Simulation summary

Crystal  Space group  System  Functional  Result
InAlAsP(112̄0)  P3m1  4.1 Å thick film  PET-OMat-S (machine-learned potential)  surface energy per unit area 0.5 J/m²
NaAgPdH₄  I4̄m2  -  r²SCAN  V/N 11 Å³ per atom